Computed values

formula	symmetry	system	functional	remark	maximum spin magnetic moment on a single atom [μB]
Rb2CdNiF6	Fm-3m	-	B1WC	not the ground state	1.750
U2O2Te	I4/mmm	(101) surface, 11.1 Å film	r2SCAN	-	2.725